According to PBE, SnGeSi2O8 (#65) ((001)-plane biaxial strain: +1.6%, cell clamped out of plane) has a hole mass (harmonic mean over directions) of 1.443 m_e, an energy relative to the unstrained cell of 6.430 meV/atom and a mean in-plane stress, positive in tension of 6.759 GPa.